grain boundary diffusion of Cd along the Σ5 (310)[001] symmetric tilt grain boundary in fcc Cu | PBEsol (remark: the same calculation in r2SCAN missed its lab check; may depend on the cell's width) | migration barrier of the Cd_Cu–V_Cu complex in the [001] direction: 1.41 eV | cadmium interstitial or interstitialcy migration barrier in the [001] direction: 1.45 eV